rev-vdW-DF2 predicts that the dissociation of adsorbed CH₃C(C)N into adsorbed CH₃CC and N on the Al/Ni-terminated NiAl(110) surface has a C-N bond length in the transition state (breaking bond) of 2.08 angstrom, a rigid-slab imaginary frequency at the first-order saddle point, given as a positive number of 413 cm-1, a net adsorbate charge at the transition state from Bader analysis of -2.45 e and a zero-point energy correction to the forward activation energy of -0.08 eV.

RPBE on rescaled r²SCAN geometries gives a free-standing (111) nanofilm (thickness 0.51 nm) of CoSi (space group P2₁3) (8 atomic layers, unlike faces with the top one Co-terminated and cut 0.71 Å above the next Si layer) (remark: not checked against measurements) an energy ΔE above the bulk crystalline phase (T = 0 K) of 0.540 eV/atom and an effective surface energy γ_eff at 0 K (excess energy per nominal area) of 2.01 J m-2.

detailed balance with unit sticking on optB88-vdW//rev-vdW-DF2 gives IrF3 adsorbed on Ir(111) (remark: the same calculation in rev-vdW-DF2 missed its lab check on binding energies) a log10 of the desorption rate constant in s⁻¹ at 200 °C of -25.8, a log10 of the desorption rate constant in s⁻¹ at 300 °C of -18.2 and a log10 of the desorption rate constant in s⁻¹ at 400 °C of -12.8.

r²SCAN+rVV10 gives H₂S on an a-Si₃N₄ slab with 4.3 NH₂ and 4.3 NH per nm² (coverage 0.86 per nm², intact) (remark: one small patch, and a learned potential made the glass; the surface is metastable, as it has a lower form) a smallest H-acceptor separation among adsorbate-donated S-H···N hydrogen bonds of 1.88 angstrom and a largest S-H bond length change upon adsorption of 0.045 angstrom.

harmonic transition-state theory on RPBE//rev-vdW-DF2 predicts that CHCHCH* → C₂H₂* + CH* on Al-terminated θ-CuAl₂(001) (remark: a much lower path may exist) has a decadic logarithm of the forward rate coefficient in s⁻¹ at 200 °C of -5.0, a decadic logarithm of the forward rate coefficient in s⁻¹ at 300 °C of -1.9, a decadic logarithm of the forward rate coefficient in s⁻¹ at 400 °C of 0.3 and a log10 of the reverse rate constant in s⁻¹ at 300 °C, per site at unit coverages of -1.8.

RPBE ΔSCF on r²SCAN+rVV10 geometries predicts that a surface Co atom (bonded to H and 9 Co, and to Si of the adsorbate; 0.1 Å above the adsorbate-free surface's top heavy atom; one of 4 alike) beside reacted Si2H6 (split into H4Si2 (on Co) and 2 × H (on Co)) on bare Co(0001) (coverage 1.19 per nm²) (remark: its lab check passed, but had no case like this; other products may be lower; about the mean of a spin-split line) has a Co 2p3/2 relative binding energy (substrate line set to zero) of -0.03 eV.

r²SCAN+rVV10 predicts that (001)-oriented polar orthorhombic Hf₀.₅Zr₀.₅O₂ (space group Pca2_1) between short-circuited (110)-oriented iridium electrodes (8 cation planes thick, ordered alloy, fcc Ir strained to fit the film, abrupt single-domain model, polarization counted from cubic fluorite, polarized from bottom to top, with one O moved from the film's outermost layer into the electrode at the bottom interface, one per 79 Å², neutral cell) (remark: not checked against measurements) has a relaxed vacancy–Zr nearest-neighbor distance of 2.27 angstrom, a relaxed vacancy–O nearest-neighbor distance of 2.54 angstrom, a relaxed vacancy–Ir nearest-neighbor distance of 1.70 angstrom, a relaxed vacancy–Hf nearest-neighbor distance of 2.34 angstrom and a distance from the moved O to the nearest Ir (after relaxation) of 1.99 Å.

PBEsol gives Ti migration by the interstitial mechanism in zinc-blende GaAs (space group F-43m) (path: the lowest for long-range travel, charge +1) an E_m of 1.46 eV.

rev-vdW-DF2//r²SCAN+rVV10 gives the reaction C4H10N* + H2O → BuNH2 + OH* at a full inhibitor layer of butylamine (bound by BuNH2 → C4H10N* + ½ H2; 2.5 per nm²) on clean Ru(0001) surface (1.57 nm² cell) (remark: r2SCAN+rVV10 missed its lab check on layers' densities and losses; a higher saddle may lie on the way) an E_TS − E_IS, with the adsorbed state as initial state (IS) of 0.86 eV and an E_TS − E(separated reactants) of 0.27 eV.

r²SCAN + a Boltzmann size-effect model predicts that Au₂Y (space group I4/mmm) (averaged over orientations, single crystal with fully diffuse surfaces) (remark: not checked against measurements; its bulk resistivity comes from a calculation that missed its lab check) has a 295 K resistivity of a square nanowire, 5 nm × 5 nm cross-section of 42.9 μΩ cm, a 295 K resistivity of a square nanowire, 10 nm × 10 nm cross-section of 26.9 μΩ cm, a 295 K resistivity of a square nanowire, 20 nm × 20 nm cross-section of 18.7 μΩ cm and a 295 K resistivity of a square nanowire, 50 nm × 50 nm cross-section of 13.9 μΩ cm.

PBE0-D3(BJ)//ωB97X-D3(BJ) predicts that the gas-phase dissociation Ti(OEt)4 → Ti(OEt)3 + OEt (remark: not checked against measurements; a structure keeps a stray imaginary mode) has a bond dissociation energy at 0 K of 3.83 eV.

rev-vdW-DF2 predicts that P_S in free-standing monolayer 2H-MoS₂ (remark: a lower bound, as the guest's own compounds aren't counted; not checked against measurements) has a neutral formation energy, Mo-rich, with P from black P of 0.68 eV and a neutral formation energy, S-rich, with P from black P of 2.02 eV.

transition-state theory on optB88-vdW//r²SCAN+rVV10 (no better than guessing on published processes) predicts that the initial uptake of MoCl5 after the inhibitor acetic acid (100 Pa; a full layer wherever it stays) on adsorbate-free W(110) against non-crystalline Si₃N₄ with 4.3 NH₂ and 4.3 NH per square nanometre (precursor at 10 Pa) (remark: r2SCAN+rVV10 missed its lab check on sticking probabilities; first steps on ideal surfaces, not a film's selectivity; one patch of a glass that a learned potential made; the slab has a lower form; this approach missed its lab check on selectivity; uptake on Si3N4 is rough; uptake on W(110) may be too low) has a log10 of the ratio of the uptake rate on W(110) to that on Si₃N₄ at 400 °C of -12.8.

RPBE gives Cu self-diffusion along the coincidence interface of Cu(111) with Ti(0001) (matched at 4:3 surface cells, rotated by 30°, Ti strained by -0.6% and -0.6%) (remark: the same calculation in r2SCAN missed its lab check; an idealized interface; metastable, as the host can rebuild around the defect) a vacancy migration barrier along [1̄01] (Cu vacancy) of 0.17 eV and a vacancy migration barrier along [12̄1] (Cu vacancy) of 0.17 eV.

PBEsol gives a stack of monoclinic HfO2(001) between TaC(001) electrodes (remark: one small model of the interface) an interfacial electron transfer into the electrode per unit area (Bader charge analysis) of -0.98 per nm².

rev-vdW-DF2 predicts that S on N's site in free-standing monolayer h-BN (remark: such values missed their lab check) has a (+/0) charge transition level above the VBM of 2.36 eV, a defect level ε(+1/0) with respect to the vacuum level of -3.61 eV, a (0/-) charge transition level above the VBM of 3.91 eV and a defect level ε(0/-1) with respect to the vacuum level of -2.07 eV.

B2GP-PLYP-D3(BJ)//ωB97X-D3(BJ) predicts that the gas-phase dissociative electron attachment e⁻ + Zn(dmae)2 → Zn(dmae) + dmae⁻ (dmae: 2-dimethylaminoethoxo) (remark: not checked against measurements) has a thermochemical threshold at 0 K of 2.56 eV.

r²SCAN+rVV10//rev-vdW-DF2 predicts that MoOCl₄ adsorbed on the Mo(110) surface precovered with 3.6 × 10^14 C₂H₅/cm² (1.12 nm² cell) (remark: the same calculation in rev-vdW-DF2 missed its lab check on clean surfaces; the layer rearranges into a higher form than its reference, and a lower one may exist; an adsorbed state may be short-lived; it may split as it lands) has a chemisorption or physisorption energy (negative if bound) of -6.23 eV and an adsorption energy penalty vs. the clean surface (positive = weaker binding) of 0.57 eV.

HSE06 on r²SCAN geometries predicts that an In atom (neighbours O at 2.08, 2.11, 2.14, 2.15 and 2.23 Å; nearest metal Zn at 3.06 Å; 4.76 Å from the defect) at an O vacancy (charge +1; the missing O was bonded to 2 In, 1 Ga and 1 Zn; nearest metals Ga at 1.9 Å, In at 2.1 Å, Zn at 2.5 Å, In at 2.7 Å and Ga at 3.0 Å) in amorphous indium gallium zinc oxide with an atomic ratio of In:Ga:Zn = 1:1:2 (remark: a learned potential made the glass; this form is never the stable one in HSE06) has a s-orbital spin population in the atom's PAW sphere of 0.005 electrons, a p-electron spin moment of the atom within its PAW sphere of 0.004 electrons and a d component of the site-projected spin magnetisation (PAW sphere) of 0.001 electrons.

r²SCAN on r²SCAN+rVV10 geometries predicts that a surface Cu atom (bonded to 9 Cu, and to O of the adsorbate; level with the adsorbate-free surface's top heavy atom; one of 3 alike) beside intact adsorbed SO2 on clean Cu(111) surface (coverage 1.14 per nm²) has a Cu Bader charge (ground state) of 0.18 e, a Bader charge of Cu with the core hole (hole charge included) of 0.68 e and a spread of initial-state Cu 2p3/2 binding-energy shifts over like sites (maximum minus minimum) of 0.23 eV.

RPBE//rev-vdW-DF2 predicts that the reaction WO(CH3)Cl3* → WOCl3* + CH3* on W(110) (remark: this method puts whole depositions too far uphill) has a ΔE of reaction with adsorbates at infinite separation of -1.31 eV.

transition-state theory with Eckart tunneling on PW6B95-D3(BJ)//ωB97X-D3(BJ) gives the gas-phase protolysis Rh(CH2CHCH2)3 + (CH3)2NNH2 → Rh(CH3N(CH3)NH)(CH2CHCH2)2 + CH3CHCH2 (remark: the same calculation in ωB97M-V missed its lab check on rates) a log₁₀ of the second-order rate constant (cm³ molecule⁻¹ s⁻¹) in the infinite-pressure limit at 100 °C of -26.5, a log₁₀ of the second-order rate constant (cm³ molecule⁻¹ s⁻¹) in the infinite-pressure limit at 200 °C of -24.4, a log₁₀ of the second-order rate constant (cm³ molecule⁻¹ s⁻¹) in the infinite-pressure limit at 300 °C of -23.1 and a log₁₀ of the second-order rate constant (cm³ molecule⁻¹ s⁻¹) in the infinite-pressure limit at 400 °C of -22.1.

r²SCAN+rVV10 gives antipolar orthorhombic (Pbca) HfO2 with Mg on 3.12% of the cation sites and compensating vacancies on 1.56% of the O sites (clamped to the polar phase's (001) plane at -2% biaxial strain, in its own lowest orientation, one quasi-random Hf31MgO63 cell) (remark: not checked against measurements) a shortest lattice parameter of the pseudocubic cell of 4.915 angstrom, a median of the three pseudocubic lattice parameters of 5.118 angstrom and a largest pseudocubic lattice parameter of 5.224 angstrom.

LDA gives wurtzite Al0.67Sc0.33N with La on 16.7% of the cation sites ((0001) film at 0% biaxial strain, one quasi-random Al24Sc16La8N48 cell, single domain) (remark: the same calculation in r2SCAN+rVV10 missed its lab check) a substrate-clamped piezoelectric constant d33,f in the out-of-plane direction of 12.69 pm/V.